Compound; Case; Functional; Mean bond length from Mn to the ligand's alcohol O [Å]; Mean bond length from Mn to the ligand's carboxyl O [Å]; Mean bond length from Mn to water [Å]; Number of hydrogen bonds donated to the outer waters; Number of hydrogen bonds accepted from the outer waters
aqueous [Mn(C4H4O6)(H2O)4]⁺; "octahedral, quintet, ligand bound by 1 alcohol O and 1 carboxyl O, protonated at alcohol O and carboxyl O; ligand, in any protonation state: L-tartrate"; B3LYP-D4/C-PCM with 12 explicit outer waters; 1.845; 1.920; 2.145; 8; 4